When SeOH₂ (Pca2₁, No. 29) is calculated with r2SCAN+D3(BJ) (remark: doubtful), the directionally averaged hole effective mass (harmonic mean) is 3.261 m₀. We ran DFT-PBEsol on C₄H₁₂I₄N₂ (P1̄, No. 2) (under 3 GPa pressure) (remark: without LO-TO splitting) and found that its highest optical phonon frequency at Γ is 3062 cm⁻¹.